Compound, Symmetry, Functional, "Energy of mixing ΔE_mix (reference states: YBO2Se and YBO2S, both in space group Cmc21) [meV/atom]"
Y2B2O4SeS, Cm, AM05, 5.975